Formula, Symmetry, Case, measured, Functional, Remark, Result
hexagonal mercury telluride (HgTe), "P63/mmc, hexagonal", -, "HgTe (cubic, F-43m): formation enthalpy -32.2 kJ/mol (298 K)", PBEsol, -, formation energy from the elements 0.00 eV per atom
TaNbO5, Pm, "+1.5% uniaxial strain along [001], other dimensions held", -, PBE, -, elastic strain energy 2.821 meV atom⁻¹; stress along the uniaxial loading direction (positive for tension) 4.593 GPa
trigonal mercury sulfide (HgS), "P3121, trigonal", under 4 GPa, -, PBEsol, doubtful, mean distance to the closest neighbouring atom 2.681 Å; smallest first-neighbour distance of mercury 2.681 Å; longest Hg bond length in the first coordination shell 2.711 Å
rhombohedral ZnMgO2, "R-3m, rhombohedral", uniaxial strain ∥ [0001]: +1.2%, -, PBE, -, ε(0) 19.0
Ca2TaO4, Cmce, -, -, LDA, -, average volume per atom 12.6 Å3/atom
monoclinic Ge3Si5, "Cm, monoclinic", uniaxial strain ∥ [100]: +3%, -, PBE0, -, calculated lowest direct bandgap 2.037 eV
monoclinic ZnMgSi2O6, "Cm, monoclinic", "(100) biaxial strain, ε = +1%", -, LDA, -, elastic strain energy 2.113 meV atom⁻¹; mean in-plane normal stress in the tension-positive convention 3.408 GPa
RbLiTa2O6, Fm-3m, -, -, PBEsol, -, unit-cell parameter a 7.964 Å; mass density 7.235 g/cm3; mean distance to the closest neighbouring atom 2.156 Å; smallest first-neighbour distance of lithium 2.816 Å; longest Li bond length in the first coordination shell 2.816 Å
hexagonal SnGe, "P63/mmc, hexagonal", -, -, PET-OMAD-S (machine-learned potential), -, relative energy E_rel (reference: I-4m2 structure) 40.35 meV atom⁻¹
monoclinic Ni4Pd3Pt2Fe3, "P2/m, monoclinic", -, -, r²SCAN, -, net magnetic moment μ 1.24 μB/atom
tetragonal SnZnO2, "P4mm, tetragonal", -, -, PBE+D3(BJ), -, average volume per atom 16.8 Å3/atom
CuMn7C2, P4/mmm, -, -, MACE-MPA-0 (machine-learned potential), -, lowest zone-center optical phonon frequency (negative if imaginary) 21.15 cm⁻¹
rhombohedral Cr3PO7, "R3m, rhombohedral", -, -, PBE+U, -, net magnetic moment μ 0.82 μB/atom
Cd2BeS2Se, P3m1, -, -, PBE, -, lowest zone-center optical phonon frequency (negative if imaginary) 33.47 cm⁻¹
rhombohedral MgBaS2, "R-3m, rhombohedral", in the unit cell of SrMgS2, -, GW (G0W0@PBE), -, calculated band gap 2.80 eV
monoclinic AlBN2, "Pm, monoclinic", "(001) biaxial strain, ε = -1.2%", -, LDA, -, calculated lowest direct bandgap 3.053 eV
tetragonal NbTiO4, "I-4m2, tetragonal", -, -, PBEsol, -, electronic DOS in a window of about ±0.2 eV centered on the Fermi energy 0.604 states/eV per atom; spin polarization ratio near the Fermi energy 69.14 %; largest atomic spin magnetic moment 0.445 μ_B
fluorite-type cobalt disilicide, -, under 1.5 GPa, -, PBEsol, -, electronic DOS in a window of about ±0.2 eV centered on the Fermi energy 0.336 states/eV per atom; mean carrier speed at the Fermi energy 7.592 10⁵ m/s
PbSiGe2, P3m1, +2.4% shear strain between [11-20] and [1-100], -, PBE, -, DOS(EF) 0.156 states/eV per atom; mean carrier speed at the Fermi energy 3.614 10⁵ m/s; elastic strain energy 1.325 meV atom⁻¹; shearing stress 0.656 GPa
LiOH, R3m, -, LiOH (P4/nmm): formation enthalpy -487.23 kJ/mol (298 K), PBE+D3, -, formation energy from the elements -1.54 eV per atom
rhombohedral AlScN2, "R-3m, rhombohedral", -, -, PBEsol, -, average volume per atom 9.7 Å3/atom
rhombohedral NbHfCSi, "R3m, rhombohedral", -, -, PBE, -, mass density 8.661 g/cm3; mean distance to the closest neighbouring atom 2.357 Å; unit-cell parameter a 3.223 Å; c-axis lattice parameter 19.92 Å; average distance from the Hf site to its 3 nearest neighbors 2.250 Å
rhombohedral Ga3In2As5, "R3m, rhombohedral", "(0001) biaxial strain, ε = +2%", -, PBE, -, average volume per atom 26.9 Å3/atom
tetragonal Sn3MgO4, "P4mm, tetragonal", -, -, PBE+D3(BJ), -, unit-cell parameter a 3.870 Å; c-axis lattice parameter 9.223 Å; mass density 5.342 g/cm3; mean distance to the closest neighbouring atom 2.146 Å; smallest first-neighbour distance of magnesium 1.984 Å; longest Mg bond length in the first coordination shell 1.984 Å